DFT results

[HSE12s] Hf9Ni11 (I4/m): density of states within about 0.4 eV of the Fermi energy = 0.461 states/eV per atom
[PBEsol] Ba1 Ni1 P2 V1 (I4̄m2): a = 3.862 Å, length of lattice vector c = 12.51 Å, mass per unit volume = 5.499 g/cm³, mean distance to the closest neighbouring atom = 2.500 Å, minimum distance from Ba to its nearest neighbors = 3.319 Å, maximum first-shell bond length around barium = 3.862 Å
[r2SCAN] Cu1 K2 (P6/mmm): elastic stiffness constant C44 = 1.91 GPa
[PBEsol] Fe1 Ni4 Pd1 Sb1 (P4/mmm): E_f = -0.1 eV atom⁻¹
[PBEsol] Re7 V2 (P3̄m1), -2.4% biaxial strain in the (0001) plane: density of states within about 0.2 eV of the Fermi energy = 0.761 states/eV per atom, energy difference ΔE with respect to the unstrained lattice = 32.07 meV atom⁻¹, mean in-plane stress (negative in compression) = -15.89 GPa
[r2SCAN-L] WSi (P4/nmm): volume = 14 Å³ per atom
[HSE06+D3(BJ)] Br1 F3 Sn1 (Pmmn): theoretical energy band gap = 3.5 eV
[HSE06] La2 S2 Te1 (P3̄m1): volume = 30 Å³ per atom
[r2SCAN] Al4 As3 B2 N3 (P3m1): mass per unit volume = 3.934 g/cm³, mean distance to the closest neighbouring atom = 1.931 Å, a = 2.958 Å, length of lattice vector c = 22.08 Å, B-site bond distance averaged over the first neighbor shell = 1.705 Å
[MACE-MPA-0 (machine-learned potential)] Hg5 Pb2 Se1 Te6 (R3m): volume = 30 Å³ per atom
[PBEsol] Nd2 O7 Zr2 (C2/m), on the lattice of Gd2Zr2O7: mean distance to the closest neighbouring atom = 2.027 Å, mean bond length between the Nd site and its 6 nearest neighbours = 2.320 Å
[PBEsol] SrCoAl2 (P21/m): Debye temperature from elastic constants = 375.8 K
[PBEsol] WTlF6 (R-3) (remark: doubtful): length of lattice vector c = 16.19 Å
[vdW-DF-C09] Fe1 Mo1 V6 (P4/mmm): density of states within about 0.2 eV of the Fermi energy = 0.996 states/eV per atom
[PBEsol+D3(BJ)] Au1 C1 N1 (P6mm) (remark: doubtful: it relaxed to a cell whose proportions differ from the given one's by over 8%): volume = 15 Å³ per atom
[PBEsol] Cu2 Mn1 S3 Se1 Si1 (Cm), at 2.5 GPa: magnetic moment per atom = 0.6 μB per atom
[PBEsol+DMFT] C3 S2 Ti6 (C2/m), -1% biaxial strain in the (100) plane: largest lasting magnetic moment of any d shell in the paramagnetic regime = 0.095 Bohr magnetons, maximum equal-time d-shell moment = 1.560 Bohr magnetons, QP mass enhancement = 1.137
[TPSS] Ag1 Ca1 S2 (P4/mmm): volume = 21 Å³ per atom
[PET-OMAD-S (machine-learned potential)] Al1 C2 Ti5 (P6̄m2): compression modulus = 127 GPa
[r2SCAN] Si8 Ta5 W1 (Amm2): density of states within about 0.4 eV of the Fermi energy = 0.374 states/eV per atom
[PBEsol+DMFT] Fe5 Si1 (P3̄m1), +1% biaxial strain in the (0001) plane, other dimensions held: largest lasting magnetic moment of any d shell in the paramagnetic regime = 2.243 Bohr magnetons, maximum equal-time d-shell moment = 2.555 Bohr magnetons
[PBEsol] Sc2PSbO8 (Cmmm): compression modulus = 205 GPa
[revTPSS] Ge2 Se3 Sr1 (Immm), on the lattice of SrSn2Se3: theoretical minimum direct energy gap = 1.354 eV
[BEEF-vdW] Pt1 Sn2 Te6 (P3̄m1): compression modulus = 27 GPa